Computed values

| Crystal | System | Functional | Remark | Result |
|---|---|---|---|---|
| bare rutile TiO2(110) | ordered monolayer of the thiol C4H10S (R-SH → RS* + H*, R = butyl, H* on a surface anion) | r2SCAN+rVV10 on rev-vdW-DF2 geometries | this kind of calculation missed its lab check; sensitive to the slab's thickness; at one density or more, not every molecule is bonded to the surface; at one density or more, protons moved, so the layer isn't quite the equation's product | surface density that minimises the energy per adsorbed molecule (2.61, 3.49 and 5.23 compared) 3.49 molecules/nm² |
| hexagonal wurtzite AlN(0001) slab between the O-terminated (100) surfaces of two RuO2 electrodes shorted together | single-domain film, 8 cation layers, strained rutile RuO2 contacts lattice-matched to the film | r2SCAN+rVV10 | not checked against measurements; an electrode reconstructed; an interface reacted | fraction of the bulk out-of-plane polarization retained at the center of the film 97 % |
| In-Zn-O in the amorphous phase (In:Zn at. ratio 1:3) | Zn atom (bonded to 4 O; 2.99 Å from the defect) at interstitial H (charge -1; as H on metal; nearest metals Zn at 1.7 Å, Zn at 1.8 Å, In at 2.7 Å, Zn at 2.7 Å and Zn at 2.9 Å) | DFT-r2SCAN | such values missed their lab check; a learned potential made the glass; usually not the lowest form at this charge | ⁶⁷Zn C_Q -18.7 MHz; asymmetry parameter of the nuclear quadrupole interaction 0.43 |
| amorphous In-Ga oxide (In:Ga = 2:1) | O atom (bonded to 3 In at 2.00 to 2.10 Å), defect-free, quenched sample 2 | LAK on r2SCAN geometries | such values missed their lab check; a learned potential made the glass | NQCC C_Q for ¹⁷O 5.16 MHz |